DFT results

SevenNet-l3i5 (machine-learned potential) predicts that Ag1 F4 La1 (R-3m, #166) has a volume per atom of 17.1 Å3/atom. hybrid DFT (HSE06) predicts that a 2D slab of Br3 Ge2 I1 has an electron affinity (EA) of 3.74 eV. DFT (r2SCAN) gives InAlP2 (Cm) a volume per atom of 23.0 Å3/atom. DFT (PBE) gives Br1 Cl1 In2 (Pm, #6) a volume per atom of 32.8 Å3/atom.